- CoRu (P4/mmm): WC (remark: doubtful: it includes the strain energy of another functional's geometry) energy of mixing from Co and Ru in the Fm-3m structure 92.13 meV/atom